We ran PBEsol on HSE06 geometries on Ru_{Si} in zinc-blende silicon carbide (3C polytype, charge +1, spin 1/2, about D2d symmetry, nucleus: Ru with 4 C at 1.96 Å, part of the defect and with the most spin) (remark: not checked against measurements) and found that its CQ(¹⁰¹Ru) is 119 MHz.